First-principles data

[r2SCAN+rVV10] Cs3SbS2F4 (Pc): heat of formation = -2.2 eV per atom
[r²SCAN] lithium gallate (I-42d): heat of formation = -2.2 eV per atom
[r²SCAN] KAg2VS4 (I-42m): heat of formation = -0.8 eV per atom
[HSE06+D3] RbOH·H2O (P21): heat of formation = -1.3 eV per atom [measured: RbOH(H2O) (phase not stated): formation enthalpy -177.8 kcal/mol (298 K)]
[r²SCAN] UO (P63/mmc): heat of formation = -2.5 eV per atom
[r2SCAN+rVV10] PtCaTeO6 (P312): heat of formation = -1.6 eV per atom
[GGA-PBE] ZrNi4P2 (P42/mnm): heat of formation = -0.8 eV per atom
[r²SCAN] Fe3Mn3O8 (R-3m): heat of formation = -1.9 eV per atom